r2SCAN on r2SCAN+rVV10 geometries gives a surface Cu atom (bonded to 9 Cu, and to 2 C of the adsorbate; 0.1 Å above the adsorbate-free surface's top heavy atom; one of 2 alike) beside intact adsorbed CpH on clean Cu(111) surface (adsorption density 1.14 nm⁻²) a ground-state Bader charge of Cu of 0.11 e and a q_Bader(Cu) with the core hole (hole charge included) of 0.59 e.